Calculated properties

Q: What does optB88-vdW//rev-vdW-DF2 give for the reaction SiF3CH3* → CH3* + SiF3* on Si-terminated Mo3Si(110) (remark: not checked against measurements)?
A: The reaction energy (each species adsorbed separately) is -0.22 eV.

Q: What does optB88-vdW//rev-vdW-DF2 give for cleavage of hydrogen from surface-bound SiH2Cl2, with SiHCl2 and H both staying adsorbed, on TaSi2(10-12) terminated by silicon (remark: not checked against measurements)?
A: The reaction energy (each species adsorbed separately) is -0.43 eV.

Task: estimate the optB88-vdW//rev-vdW-DF2 result for the step from cyclo[CCHCH(O)CHCH]* and O* (initial state) to cyclo[CCCH(O)CHCH]* and OH* (final state) on the Ru(10-11) facet (remark: not checked against measurements).
Answer: reaction energy (each species adsorbed separately) 0.85 eV

Task: estimate the optB88-vdW//rev-vdW-DF2 result for decomposition of adsorbed CH2C(C)CH2 to adsorbed CH2CC and adsorbed CH2 on Al-terminated θ-CuAl2(001) (remark: not checked against measurements; the surface itself rearranges).
Answer: reaction energy (each species adsorbed separately) 0.06 eV

Q: What does RPBE//rev-vdW-DF2 give for the reaction CoCl2* + SiCl3* → CoCl* + SiCl4* on Si-terminated CoSi2(111) (remark: this method puts whole depositions too far uphill)?
A: The reaction energy (each species adsorbed separately) is 0.28 eV.

Q: What does HSE06-D3(BJ)//r²SCAN+rVV10 give for the reaction SiH3* + H* → SiH2* + H2(g) (elimination from an adsorbed fragment; the group's H leaves with the other site's H) at the two atoms of one dimer (Ge-SiH3 and Ge-H) on otherwise hydrogen-terminated Si(001) 2x1 surface (surface cell area 2.36 nm²) (remark: not checked against measurements)?
A: The reaction energy (to the separated products, at the best site found) is 1.27 eV.

Task: estimate the r²SCAN+rVV10 result for the reaction Si-O + NH3 → Si-NH2 + H-O of one molecule with one Si-O bond in amorphous SiOCN (hydrogen content 11 at.%, cell composition Si40O40N18C10H14) (representative scissile bond of 1.64 Å, attacked Si center 4-fold coordinated by O, departing O 2-fold by Si with a bond angle of 114°) (remark: this method missed its lab check on reaction energies; the glass is a bond-switching model).
Answer: reaction energy (from the free gas and the empty glass, negative if favourable) 1.56 eV

Q: What does r²SCAN+rVV10//rev-vdW-DF2 give for CHOH_ads → HCO_ads + H_ads on silicon-terminated tetragonal MoSi2(112) (remark: not checked against measurements; the surface itself rearranges)?
A: The reaction energy (each species adsorbed separately) is -0.64 eV.

Task: estimate the RPBE//r²SCAN+rVV10 result for the etch step (*Si)2(*SiCl)SiCl + HCl(g) → (*Si)2SiCl2 + *SiHCl (HCl breaking the Si-Si dimer bond; doped with P; P in place of a subsurface Si, two bonds from the site) on Si(100)-(2×1), with one Cl on each dimer atom (1.18 nm² cell) (remark: not checked against measurements; a state is metallic, and so sensitive to the k-mesh; for very heavy doping, and the dopant's effect is uncertain by about 0.1 eV).
Answer: reaction energy (from the separated reactants to the product) 0.88 eV

Q: What does r²SCAN+rVV10//rev-vdW-DF2 give for the reaction IrF6* → IrF5* + F* on Al/Ir-terminated IrAl(110) (remark: this method puts whole depositions too far uphill; the surface itself rearranges)?
A: The reaction energy (each species adsorbed separately) is -1.87 eV.

Task: estimate the rev-vdW-DF2//r²SCAN+rVV10 result for the etch step *WCl + *Cl → WCl2(g) (the W is an adatom, and takes Cl from the terrace) on W(110) with 3.5 Cl/nm² on the terrace (surface unit cell of 1.13 nm²) (remark: not checked against measurements).
Answer: reaction energy (to the adsorbed products, before desorption) -0.08 eV

Q: What does rev-vdW-DF2 give for MoO2(NH3)Br* → MoO2(HBr)(NH2)* on the Mo/N-terminated β-Mo2N(001) surface (remark: this method puts whole depositions too far uphill)?
A: The reaction energy (each species adsorbed separately) is 1.39 eV.

Task: estimate the r²SCAN+rVV10//rev-vdW-DF2 result for RhH(PF3)2* → Rh(PF3)2* + H* on Rh(111) (remark: this method puts whole depositions too far uphill; a bond is so stretched that an adsorbate may be little more than its pieces; a ligand is bound by another atom than usual; the slab's lower magnetic state isn't used).
Answer: reaction energy (each species adsorbed separately) 0.16 eV

Task: estimate the RPBE//rev-vdW-DF2 result for CH3C(CH2)N* + O* → CH3C(CH)N* + OH* on Mo(110) (remark: not checked against measurements).
Answer: reaction energy (each species adsorbed separately) 0.72 eV

Q: What does rev-vdW-DF2//r²SCAN+rVV10 give for the reaction O-H* + butanal → O-(butanal·H)* on a-TiO2 with a surface OH coverage of 4.1 per nm² (1.46 nm² surface unit cell) (remark: not checked against measurements; one patch of a glass that a learned potential made)?
A: The reaction energy (from the separated reactants to the adsorbed products) is -0.82 eV.

Task: estimate the r²SCAN+rVV10 result for the reaction HCOOH → CH2O2(CH3)* (in which the surface's Si-C bond parts, with what it took from the surface in brackets) on methyl-terminated amorphous SiO2 with residual OH (2.8 Si-CH3 and 1.4 OH per nm²), a model of SiOCH (1.45 nm² surface unit cell) (remark: not checked against measurements; one patch of a glass that a learned potential made; the slab may have a lower form).
Answer: reaction energy (from the separated reactants to the adsorbed products) -1.18 eV

Q: What does r²SCAN+rVV10//rev-vdW-DF2 give for CH3C(N)NCH(CH)CH2* → CH3C(N)N* + CH2CHCH* on Al/Co-terminated CoAl(110) (remark: not checked against measurements; the slab's lower magnetic state isn't used)?
A: The reaction energy (each species adsorbed separately) is -0.36 eV.

Q: What does HSE06-D3(BJ)//r²SCAN+rVV10 give for the reaction SiH3* + H* → SiH2* + H2(g) (elimination from an adsorbed fragment; the group's H leaves with the other site's H, and its Si atom bonds to that site) at two neighbouring top atoms (Si-SiH3 and Si-H) on 4H-SiC(0001) with all other surface sites terminated by H (0.98 nm² surface cell) (remark: not checked against measurements)?
A: The reaction energy (to the separated products) is 1.53 eV, the reaction energy (to the adsorbed products, before desorption) is 1.48 eV and the desorption energy of the gaseous product is 0.06 eV.

Q: What does RPBE//rev-vdW-DF2 give for the reaction Ti(N(CH3)2)(Cp)* → Ti(N(CH3)2)* + (Cp)* on Al-terminated Al3Ti(110) (remark: this method puts whole depositions too far uphill; the program warned about an electronic state)?
A: The reaction energy (each species adsorbed separately) is 1.36 eV.

Task: estimate the r²SCAN+rVV10 result for the reaction C6H6N* + H2O → aniline + OH* at a full inhibitor layer of aniline (bound by aniline + OH* → C6H6N* + H2O; 4.2 per nm²) on Cu2O(100) with 5.6 bridging OH/nm² (model of native copper oxide) (1.43 nm² surface unit cell) (remark: this method missed its lab check on layers' densities and losses).
Answer: reaction energy (from the separated reactants to the separated products) 0.57 eV

Q: What does PBE0-D3(BJ) on r²SCAN+rVV10 geometries give for the reaction Si-CH3 + HCl → Si-Cl + CH4 of one molecule with one Si-CH3 bond in Si27C18O45H54 model of porous organosilicate glass (SiCOH) with two methyls for every three silicon atoms (lowest obtained in a survey of bonds of the same type) (remark: the same calculation in r2SCAN+rVV10 missed its lab check on reaction energies; the glass is a bond-switching model)?
A: The reaction energy (from the free gas and the empty glass, with the by-product removed to the gas, negative if favourable) is -1.05 eV.

Task: estimate the rev-vdW-DF2//r²SCAN+rVV10 result for the reaction Hf(NMe2)4 → C8H23HfN4* + H* (by C-H scission; Hf(NMe2)4 = tetrakis(dimethylamido)hafnium) at a full inhibitor layer of bis(dimethylamino)dimethylsilane (bound by SiMe2(NMe2)2 → SiC4H12N* + C2H6N*; 1.3 per nm²) on clean TiSi2(001) with the C54 structure (1.57 nm² surface unit cell) (remark: not checked against measurements; a product has no bond to the surface, and might desorb; the slab has a lower form).
Answer: reaction energy (from the separated reactants to the adsorbed products) 0.84 eV

Q: What does rev-vdW-DF2//r²SCAN+rVV10 give for the reaction HfCp(NMe2)3 → Hf(C5H5)(NMe2)2* + NMe2* (HfCp(NMe2)3 = (cyclopentadienyl)tris(dimethylamido)hafnium) at a full inhibitor layer of methanesulfonic acid (bound by MeSO3H → CH3SO3* + ½ H2; 5.4 per nm²), less one molecule per cell, on bare Cu(111) (1.48 nm² cell) (remark: not checked against measurements; the inhibitors move aside, over an unknown barrier; the reference layer relaxed to a lower form)?
A: The reaction energy (from the separated reactants to the adsorbed products) is 0.88 eV.

Q: What does RPBE//rev-vdW-DF2 give for Al(CH2CHCH2)(CH3)* → Al(CH3)* + CH2CHCH2* on Al/Rh-terminated RhAl(110) (remark: this method puts whole depositions too far uphill)?
A: The reaction energy (each species adsorbed separately) is -0.55 eV.